Simulation summary

* Al4AsSb3 in P3m1, no. 156: r2SCAN theoretical minimum direct energy gap 0.714 eV
* LuIn2GaO6 in P-6m2: PBEsol (remark: without LO-TO splitting) highest-frequency Γ mode without LO–TO splitting 679 cm⁻¹
* TiTaCN in Pmm2, no. 25: r²SCAN-L ΔE_f -0.8 eV per atom
* CdSiP2 (cadmium silicon phosphide) in Pna21, no. 33: r2SCAN mean atomic volume 21 A^3/atom
* Pt2CuB in P-3m1: LDA mean atomic volume 13 A^3/atom
* InCr2Sc6S3 in C2/m, no. 12: r2SCAN (remark: not the ground state) theoretical density 3.993 g/cm3, mean distance to the closest neighbouring atom 2.671 Å, unit-cell edge length a 6.028 Å, length of lattice vector b 10.46 Å, length of lattice vector c 7.972 Å, β (conventional cell) 104.7 °
* SnAs in P63/mmc: r2SCAN DOS within ~0.2 eV of E_F 0.242 states/eV per atom, Hill-averaged shear modulus G_H 45.20 GPa, polycrystalline Young's modulus (Hill) 111.3 GPa, elastic tensor component C11 114.8 GPa, elastic tensor component C12 39.61 GPa, elastic tensor component C13 36.38 GPa
* HfSi3CGe3 in Pmm2, no. 25: LDA mean atomic volume 19 A^3/atom